First-principles data

## LiLaGe (P-62m)
DFT (PBE) results
crystal density: 5.06 g/cc
E_hull (compound itself excluded from the hull): -59 meV atom⁻¹
E_coh: 3.88 eV per atom
DOS at EF: 0.04 per eV per atom

## CsY2Te3 (P-6m2)
DFT (PBE) results
crystal density: 5.28 g/cc
E_hull (compound itself excluded from the hull): 14 meV atom⁻¹
E_coh: 4.10 eV per atom
DOS at EF: 0.50 per eV per atom